[r2SCAN+rVV10] InS (P63/mmc), temperature: 300, grain: 20: largest eigenvalue of κ_lat (r2SCAN, phonon BTE, T = 300 K) = 15.42 W m⁻¹ K⁻¹, mean κ_lat at room temperature with no phonon–isotope scattering (r2SCAN phonon BTE) = 11.08 W m⁻¹ K⁻¹, relative weight of four-phonon processes in the scattering of heat-conducting phonons at room temperature (r2SCAN Boltzmann transport) = 16.8 %, Λ_50 at room temperature (phonon BTE, r2SCAN) = 80.4 nm, a-axis lattice thermal conductivity at room temperature (r2SCAN, phonon BTE) = 15.42 W m⁻¹ K⁻¹, b-axis κ_l at room temperature obtained by solving the BTE with the r²SCAN functional = 15.42 W m⁻¹ K⁻¹
[r2SCAN+rVV10] CsErCdTe3 (Cmcm): largest eigenvalue of κ_lat (r2SCAN, phonon BTE, T = 300 K) = 1.64 W m⁻¹ K⁻¹
[r2SCAN meta-GGA] orthorhombic MgZnS2 (#33), temperature: 300: largest eigenvalue of κ_lat (r2SCAN, phonon BTE, T = 300 K) = 13.39 W m⁻¹ K⁻¹, mean κ_lat at room temperature with no phonon–isotope scattering (r2SCAN phonon BTE) = 13.14 W m⁻¹ K⁻¹, relative weight of four-phonon processes in the scattering of heat-conducting phonons at room temperature (r2SCAN Boltzmann transport) = 8.3 %, Λ_50 at room temperature (phonon BTE, r2SCAN) = 178.4 nm, a-axis lattice thermal conductivity at room temperature (r2SCAN, phonon BTE) = 12.17 W m⁻¹ K⁻¹, b-axis κ_l at room temperature obtained by solving the BTE with the r²SCAN functional = 12.61 W m⁻¹ K⁻¹
[r2SCAN meta-GGA] tetragonal Ca3Al2Sn2SiO12 (#142): largest eigenvalue of κ_lat (r2SCAN, phonon BTE, T = 300 K) = 7.28 W m⁻¹ K⁻¹
[r2SCAN meta-GGA] Cd3ZnS4 (I-42m), temperature: 300, grain: 20: largest eigenvalue of κ_lat (r2SCAN, phonon BTE, T = 300 K) = 9.66 W m⁻¹ K⁻¹, mean κ_lat at room temperature with no phonon–isotope scattering (r2SCAN phonon BTE) = 9.78 W m⁻¹ K⁻¹, relative weight of four-phonon processes in the scattering of heat-conducting phonons at room temperature (r2SCAN Boltzmann transport) = 24.9 %, Λ_50 at room temperature (phonon BTE, r2SCAN) = 169.5 nm, a-axis lattice thermal conductivity at room temperature (r2SCAN, phonon BTE) = 9.66 W m⁻¹ K⁻¹, b-axis κ_l at room temperature obtained by solving the BTE with the r²SCAN functional = 9.66 W m⁻¹ K⁻¹
[r2SCAN meta-GGA] double perovskite Ba2MgWO6: largest eigenvalue of κ_lat (r2SCAN, phonon BTE, T = 300 K) = 7.58 W m⁻¹ K⁻¹
[r2SCAN meta-GGA] orthorhombic BaLa2O4 (#62): largest eigenvalue of κ_lat (r2SCAN, phonon BTE, T = 300 K) = 2.73 W m⁻¹ K⁻¹
[r2SCAN+rVV10] half-Heusler TiPtGe (F-43m): largest eigenvalue of κ_lat (r2SCAN, phonon BTE, T = 300 K) = 28.88 W m⁻¹ K⁻¹
[r2SCAN meta-GGA] monoclinic Ba2TiO4 (#14): largest eigenvalue of κ_lat (r2SCAN, phonon BTE, T = 300 K) = 1.54 W m⁻¹ K⁻¹
[r2SCAN meta-GGA] rhombohedral ErSiO (#166): largest eigenvalue of κ_lat (r2SCAN, phonon BTE, T = 300 K) = 18.07 W m⁻¹ K⁻¹
[r2SCAN meta-GGA] monoclinic BeSiAsP (#9): largest eigenvalue of κ_lat (r2SCAN, phonon BTE, T = 300 K) = 80.24 W m⁻¹ K⁻¹
[r2SCAN meta-GGA] monoclinic BeSnAsP (#9): largest eigenvalue of κ_lat (r2SCAN, phonon BTE, T = 300 K) = 28.78 W m⁻¹ K⁻¹
[r2SCAN+D4] AlTe (R3m): largest eigenvalue of κ_lat (r2SCAN, phonon BTE, T = 300 K) = 25.00 W m⁻¹ K⁻¹
[r2SCAN+rVV10] Ag2In2Te3Se (C2): largest eigenvalue of κ_lat (r2SCAN, phonon BTE, T = 300 K) = 1.14 W m⁻¹ K⁻¹
[r2SCAN meta-GGA] tetragonal AgInSe2: largest eigenvalue of κ_lat (r2SCAN, phonon BTE, T = 300 K) = 0.84 W m⁻¹ K⁻¹
[r2SCAN meta-GGA] Ag4Bi2O5 (Pnna): largest eigenvalue of κ_lat (r2SCAN, phonon BTE, T = 300 K) = 1.15 W m⁻¹ K⁻¹